{"formula": "RbLuO2", "sg": "R-3m, rhombohedral", "case": "Rb-site Ba", "xc": "r2SCAN with HSE06 band edges", "remark": "further charges may be stable", "unpaired electrons (charge +1)": 0.00, "unpaired electrons (charge 0)": 1}